Simulation summary

formula & space group & functional & result \\
\hline
Zr2MoIr & Fm-3m, #225 & DFT-r2SCAN & ⟨V_Bader⟩(Zr) 13.3 Å³; ⟨V_Bader⟩(Mo) 20.0 Å³; ⟨V_Bader⟩(Ir) 25.0 Å³ \\
Ho3CuSiS7 & P63, #173 & DFT-r2SCAN & ⟨V_Bader⟩(Ho) 15.2 Å³; ⟨V_Bader⟩(Cu) 12.5 Å³; ⟨V_Bader⟩(Si) 5.3 Å³; ⟨V_Bader⟩(S) 24.8 Å³ \\
La2Cu2GeSi & P-6m2, #187 & DFT-r2SCAN & ⟨V_Bader⟩(La) 22.4 Å³; ⟨V_Bader⟩(Cu) 17.8 Å³; ⟨V_Bader⟩(Ge) 25.4 Å³; ⟨V_Bader⟩(Si) 25.0 Å³ \\
Na2UPu2S6 & C2/m, #12 & r²SCAN+rVV10 & ⟨V_Bader⟩(Na) 9.4 Å³; ⟨V_Bader⟩(U) 19.6 Å³; ⟨V_Bader⟩(Pu) 20.4 Å³; ⟨V_Bader⟩(S) 32.7 Å³ \\
CsCuHgSe2 & Cmme, #67 & r²SCAN+rVV10 & ⟨V_Bader⟩(Cs) 37.3 Å³; ⟨V_Bader⟩(Cu) 19.3 Å³; ⟨V_Bader⟩(Hg) 24.2 Å³; ⟨V_Bader⟩(Se) 32.4 Å³ \\
Tl3CaPu2S6 & C2/m, #12 & r²SCAN+rVV10 & ⟨V_Bader⟩(Tl) 29.9 Å³; ⟨V_Bader⟩(Ca) 13.5 Å³; ⟨V_Bader⟩(Pu) 19.6 Å³; ⟨V_Bader⟩(S) 29.0 Å³ \\
CaFe2Si3 & Cmcm, #63 & DFT-r2SCAN & ⟨V_Bader⟩(Ca) 13.3 Å³; ⟨V_Bader⟩(Fe) 12.9 Å³; ⟨V_Bader⟩(Si) 16.4 Å³ \\
AlVO3 & P-1, #2 & r²SCAN+U & ⟨V_Bader⟩(Al) 3.2 Å³; ⟨V_Bader⟩(V) 7.8 Å³; ⟨V_Bader⟩(O) 11.9 Å³ \\
Cs2Be3Se4 & Ibam, #72 & DFT-r2SCAN & ⟨V_Bader⟩(Cs) 34.1 Å³; ⟨V_Bader⟩(Be) 2.5 Å³; ⟨V_Bader⟩(Se) 36.9 Å³ \\
La6CuSe5 & C2/m, #12 & r²SCAN+rVV10 & ⟨V_Bader⟩(La) 23.8 Å³; ⟨V_Bader⟩(Cu) 31.7 Å³; ⟨V_Bader⟩(Se) 32.6 Å³ \\
TiGeSe & P4/nmm & DFT-r2SCAN & ⟨V_Bader⟩(Ti) 10.2 Å³; ⟨V_Bader⟩(Ge) 17.9 Å³; ⟨V_Bader⟩(Se) 23.1 Å³ \\
Y5CoGa2 & Pbam & DFT-r2SCAN & ⟨V_Bader⟩(Y) 18.8 Å³; ⟨V_Bader⟩(Co) 33.3 Å³; ⟨V_Bader⟩(Ga) 34.9 Å³ \\
K7Fe5S10 & C2/c, #15 & r²SCAN+rVV10 & ⟨V_Bader⟩(K) 21.3 Å³; ⟨V_Bader⟩(Fe) 12.2 Å³; ⟨V_Bader⟩(S) 33.9 Å³ \\
TiSe2I2 & P-1 & r²SCAN+rVV10 & ⟨V_Bader⟩(Ti) 10.3 Å³; ⟨V_Bader⟩(Se) 28.5 Å³; ⟨V_Bader⟩(I) 41.1 Å³ \\
K3PaSn2O6 & P-3m1, #164 & DFT-r2SCAN & ⟨V_Bader⟩(K) 19.4 Å³; ⟨V_Bader⟩(Pa) 15.5 Å³; ⟨V_Bader⟩(Sn) 28.8 Å³; ⟨V_Bader⟩(O) 16.2 Å³ \\
CdZnMnTe3 & Imm2, #44 & r²SCAN+rVV10 & ⟨V_Bader⟩(Cd) 24.0 Å³; ⟨V_Bader⟩(Zn) 17.2 Å³; ⟨V_Bader⟩(Mn) 17.2 Å³; ⟨V_Bader⟩(Te) 42.7 Å³ \\